gaseous CF2ICF2I, name: tetrafluoro-1,2-diiodoethane by ωB97M-V//ωB97X-D3(BJ) -> iodine 5p content of the orbital containing the added electron in the fragmented negative ion 97 %, RMS radius of the excess-electron orbital in the fragmented anion 2.3 Å
gaseous C2H5I, name: iodoethane by ωB97M-V//ωB97X-D3(BJ) -> iodine 5p content of the orbital containing the added electron in the fragmented negative ion 99 %, RMS radius of the excess-electron orbital in the fragmented anion 1.6 Å
gaseous CH3I, name: iodomethane by ωB97M-V//ωB97X-D3(BJ) -> iodine 5p content of the orbital containing the added electron in the fragmented negative ion 99 %, RMS radius of the excess-electron orbital in the fragmented anion 1.6 Å